Simulation summary

According to DFT-HSE06, NaGaSeS (space group I212121) has a theoretical direct band gap of 3.29 eV and a theoretical band gap including spin-orbit coupling of 3.27 eV.

According to DFT-HSE06, Pb3Cu3(PO4)4 (space group C2/c) has a largest magnitude of the magnetisation integrated over one Cu-centred atomic sphere of 0.79 Bohr magnetons.

At the r2SCAN+U+rVV10 level, Pb5Mn3Cl16 (space group Cm) shows a heat of formation of -1.40 eV/atom.

At the r2SCAN+U level, Eu2AmMoO6 (space group P-1) shows an average QTAIM atomic volume of Eu of 17.4 Å^3, an average QTAIM atomic volume of Am of 16.7 Å^3, an average QTAIM atomic volume of Mo of 10.6 Å^3 and an average QTAIM atomic volume of O of 13.4 Å^3.

According to DFT-r2SCAN, TiTa3C2As2 (space group P3m1) has a resistivity × MFP, worst axis of 19.2 ×10⁻¹⁶ Ω m².

According to DFT-r2SCAN, MoGe (space group P213) has a minimum Mo–Ge interatomic distance of 2.49 angstrom.

At the DFT-r2SCAN level, NbNiRuZn (space group I-4m2) shows an ω_p of 4.36 eV, a √⟨v_F²⟩ of 5.27 ×10⁵ m/s, a ρλ of 13.8 ×10⁻¹⁶ Ω m², a ħω_p,min of 2.20 eV, a max. plasma freq. of 6.89 eV and a product of resistivity and electron mean free path along the most favourable axis of 5.61 ×10⁻¹⁶ Ω m².

According to DFT-r2SCAN, Na2CaNpO4 (space group P2/m) has a magnitude of m_s(Np) with SOC of 2.43 Bohr magnetons and a total spin magnetization with SOC of 2.87 μB per formula unit.

At the DFT-r2SCAN level, Mn2TaSi (space group Fm-3m) shows a bulk modulus of 258 GPa.

According to DFT-HSE06, NaMnAlF6 (space group P-31c) has a largest magnitude of the magnetisation integrated over one Mn-centred atomic sphere of 4.34 Bohr magnetons.

According to DFT-r2SCAN, Cs2Gd4Cu4S9 (space group C2/m) has an electron band mass of 0.92 mₑ.

According to DFT-r2SCAN, ordered FeGe0.5Si0.5 (space group P4/mmm) has a mean atomic volume of 10.9 Å^3/atom.

According to DFT-r2SCAN, TiRh5Zn2 (space group I4/mmm) has an interband ε_2 at 3 eV of 23 and an interband ε_2 at 5 eV of 6.3.

At the DFT-r2SCAN level, Y6In2O (space group Fm-3m) shows a magnetic moment at the Y site of 0.18 Bohr magnetons, a magnetic moment at the In site of -0.06 Bohr magnetons and a magnetic moment at the O site of 0.03 Bohr magnetons.

At the DFT-r2SCAN level, HfPd4Al3 (space group R-3m) shows a N(E_F) including spin-orbit coupling of 0.44 per eV per atom.

According to r2SCAN+rVV10, Rb2Ag2VTe4 (space group C222) has a heat of formation of -0.64 eV/atom.